Calculated properties

We ran r²SCAN on the (11-20) surface of BaMgAgGa [R3m] (9.4 Å film) and found that its density of states N(E) averaged over approximately EF ± 0.2 eV is 0.408 states/eV per atom.
When titanium-site vanadium (site 2 of 5) in monoclinic HfTi5N4O6 [Cm, No. 8] (1 in every 15 substituted) is calculated with r2SCAN+rVV10, the substitution energy E_sub is 2.19 eV.